Computed values

regular Si-O bond near the interface of SiO₂-covered polar 4H-SiC faces (model 4), 1.4 Å into the amorphous SiO2 from interface 1, the Si face, (0001), of 4H-SiC against SiO2, total charge 0, reaction: Si-O + H2O → Si-OH + H-O by HSE06 (remark: one path at one site in one model; not checked against measurements) => initial-state energy relative to the isolated neutral site and gas-phase H₂O -0.01 eV, energy at the top of the minimum-energy path relative to the unreacted neutral site and isolated H₂O 1.50 eV, E_FS relative to neutral site + H₂O(g) 0.86 eV